LAK on r2SCAN geometries predicts that an O atom (bonded to 1 In, 1 Ga and 1 Zn; 2.23 Å from the defect) at an O vacancy with one H 4.0 Å away (charge -1; as H on metal; the missing O was bonded to 1 In, 1 Ga and 1 Zn; the metals nearest to the vacant site are Ga at 1.4 Å, In at 1.7 Å, Zn at 2.2 Å, Zn at 3.3 Å and In at 3.5 Å) in amorphous InGaZnO4 (remark: such values missed their lab check; a learned potential made the glass; metals trap two of the electrons, and in HSE06 such forms are almost never as stable as charge +1) has a ¹⁷O quadrupole coupling constant (C_Q) of 5.32 MHz. r2SCAN with semicore states gives an O atom (bonded to 3 Ga at 1.85 to 1.94 Å) (the higher in coupling of 2 such) in non-crystalline In-Ga oxide of metal composition In:Ga = 1:5 (sample 5, generated by quenching, no defect introduced) (remark: such values missed their lab check; a learned potential made the glass) a ¹⁷O quadrupole coupling constant (C_Q) of 6.51 MHz. r2SCAN predicts that an O atom (bonded to 2 Ga and 2 Zn; 3.37 Å from the defect) at an O vacancy (charge +2; the missing O was bonded to 1 Ga and 3 Zn; nearest metals Ga at 2.2 Å, Zn at 2.7 Å, Zn at 2.8 Å, Zn at 2.8 Å and Zn at 3.1 Å) in non-crystalline Ga-Zn oxide of metal composition Ga:Zn = 1:1 (remark: such values missed their lab check; a learned potential made the glass; includes a lasting rearrangement of the glass) has a ¹⁷O quadrupole coupling constant (C_Q) of -1.81 MHz and an electric-field-gradient (EFG) asymmetry η of 0.85. r2SCAN gives an O atom (neighbours In at 2.04 Å (which has 5 O), In at 2.08 Å (6 O), In at 2.10 Å (4 O); 2.67 Å from the defect) at an O vacancy holding one H (charge -1; as H on metal; the missing O was bonded to 2 In and 2 Zn; nearest metals Zn at 1.7 Å, In at 1.9 Å, Zn at 2.2 Å, In at 2.4 Å and Zn at 3.3 Å) in amorphous 3:1:1 indium-gallium-zinc oxide (remark: such values missed their lab check; a learned potential made the glass; it may ionize in a larger cell; metals trap two of the electrons, and in HSE06 such forms are almost never as stable as charge +1) a ¹⁷O quadrupole coupling constant (C_Q) of 4.60 MHz and an electric-field-gradient (EFG) asymmetry η of 0.52. LAK on r2SCAN geometries predicts that an O atom (of a hydroxyl; neighbours Ga at 1.86 Å (which has 4 O), Ga at 2.04 Å (5 O); H at 1.007 Å; 1.01 Å from the defect) at interstitial H (charge +1; as a hydroxyl; nearest metals Ga at 2.3 Å, Ga at 2.5 Å, Zn at 2.6 Å, Ga at 2.6 Å and Zn at 3.1 Å) in non-crystalline Ga-Zn oxide of metal composition Ga:Zn = 5:1 (remark: such values missed their lab check; a learned potential made the glass) has a ¹⁷O quadrupole coupling constant (C_Q) of 5.24 MHz and an electric-field-gradient (EFG) asymmetry η of 0.61. r2SCAN gives an O atom (bonded to 1 In, 1 Ga and 1 Zn; 3.45 Å from the defect) at an O vacancy holding two H (charge +2; as one H on metal and a hydroxyl; the missing O was bonded to 1 In, 1 Ga and 1 Zn; nearest metals Ga at 2.1 Å, Zn at 2.2 Å, In at 2.7 Å, Ga at 2.8 Å and Zn at 3.1 Å) in amorphous 1:4:1 indium-gallium-zinc oxide (remark: such values missed their lab check; a learned potential made the glass) a ¹⁷O quadrupole coupling constant (C_Q) of 5.44 MHz and an electric-field-gradient (EFG) asymmetry η of 0.88. r2SCAN with semicore states gives an O atom (bonded to 1 In, 1 Ga and 1 Zn at 1.82 to 2.10 Å) in amorphous In-Ga-Zn oxide (In:Ga:Zn = 2:1:3) (defect-free, quenched sample 7) (remark: such values missed their lab check; a learned potential made the glass) a ¹⁷O quadrupole coupling constant (C_Q) of 4.97 MHz. r2SCAN with semicore states gives an O atom (bonded to 1 In and 2 Ga at 1.83 to 2.16 Å) in non-crystalline In-Ga oxide of metal composition In:Ga = 1:2 (sample 5, generated by quenching, no defect introduced) (remark: such values missed their lab check; a learned potential made the glass) a ¹⁷O quadrupole coupling constant (C_Q) of 4.78 MHz. HSE06 on r2SCAN geometries predicts that an O atom (bonded to 2 Ga and 1 Zn; 3.32 Å from the defect) at an O vacancy (charge +2; the missing O was bonded to 2 Ga and 2 Zn; nearest metals Ga at 2.1 Å, Ga at 2.3 Å, Zn at 2.4 Å, Zn at 2.7 Å and Ga at 3.6 Å) in non-crystalline Ga-Zn oxide of metal composition Ga:Zn = 2:1 (remark: such values missed their lab check; a learned potential made the glass) has a ¹⁷O quadrupole coupling constant (C_Q) of 4.47 MHz. r2SCAN gives an O atom (bonded to 3 In; 2.80 Å from the defect) at an O vacancy holding one H (charge +1; as H on metal; the missing O was bonded to 2 In and 2 Zn; nearest metals Zn at 2.2 Å, Zn at 2.3 Å, In at 2.3 Å, In at 2.6 Å and In at 3.0 Å) in amorphous In-Zn oxide (In:Zn = 2:1) (remark: such values missed their lab check; a learned potential made the glass) a ¹⁷O quadrupole coupling constant (C_Q) of 5.57 MHz and an electric-field-gradient (EFG) asymmetry η of 0.17. r2SCAN gives an O atom (bonded to 1 In and 3 Zn; to 1 In and 2 Zn without the defect; 2.28 Å from the defect) at interstitial H (charge -1; as H on metal; nearest metals Zn at 1.6 Å, In at 1.9 Å, Zn at 2.1 Å, Zn at 2.6 Å and Zn at 3.2 Å) in non-crystalline In-Zn oxide of metal composition In:Zn = 1:2 (remark: such values missed their lab check; a learned potential made the glass; usually not the lowest form at this charge) a ¹⁷O quadrupole coupling constant (C_Q) of 3.75 MHz and an electric-field-gradient (EFG) asymmetry η of 0.20. HSE06 on r2SCAN geometries predicts that an O atom (bonded to 2 In and 1 Ga; 2.81 Å from the defect) at an O vacancy holding one H (charge -1; as H on metal; the missing O was bonded to 3 In and 1 Zn; nearest metals Zn at 1.7 Å, In at 1.9 Å, In at 2.0 Å, In at 2.4 Å and Ga at 3.7 Å) in amorphous In-Ga-Zn oxide (In:Ga:Zn = 2:1:1) (remark: such values missed their lab check; a learned potential made the glass; it may ionize in a larger cell; metals trap two of the electrons, and in HSE06 such forms are almost never as stable as charge +1; the sign means little, as η is near 1) has a ¹⁷O quadrupole coupling constant (C_Q) of 4.75 MHz.